Simulation summary

(101) surface of α-cristobalite SiO<sub>2</sub> with a single-silanol density of 4.9 nm⁻², etch step (*O)3Zr(OH) + HF(g) → (*O)3ZrF + H2O(g) (HF replacing OH; Zr in place of the reacting Si atom), A<sub>cell</sub> = 1.63 nm²
functional: r2SCAN+rVV10
remark: not checked against measurements; a lower adsorbed state, with the proton already passed, may exist
adsorption energy before reaction (negative if bound): -0.72 eV

Si(100)-(2×1), with one F on each dimer atom, etch step (*Si)2(*SiF)SiF + CF2(g) → (*Si)2SiF-CF2-*SiF (CF2 inserting into the Si-Si dimer bond), 1.18 nm² cell
functional: HSE06-D3(BJ)//r2SCAN+rVV10 with a ωB97M-V cluster correction
remark: not checked against measurements
adsorption energy before reaction (negative if bound): -0.30 eV
reaction energy (from the separated reactants to the product): -2.46 eV